Compound & Symmetry & System & Functional & Remark & Step-edge binding energy E$_{b}$ (most favourable terrace site to most favourable step site, positive for attraction to the step) [eV] & ΔE$_{step}$ per unit step length (Cl, terrace → step) [meV/Å] & log10 of the step-to-terrace site occupancy ratio (most stable site of each, dilute Boltzmann estimate at 25 °C) & log10 of the step-to-terrace site occupancy ratio (most stable site of each, dilute Boltzmann estimate at 200 °C) & log10 of the step-to-terrace site occupancy ratio (most stable site of each, dilute Boltzmann estimate at 400 °C) \\
\hline
cubic copper (Cu) & Fm$\bar{3}$m & adsorbed Cl* on the (100) facet, on unreconstructed stepped (9 $\bar{1}$ 1) with 11.4 Å terraces and step edges parallel to [011], one Cl every 7.6 Å along the step direction & RPBE on rescaled PBEsol geometries & not checked against measurements & 0.28 & -35 & 4.7 & 2.9 & 2.1 \\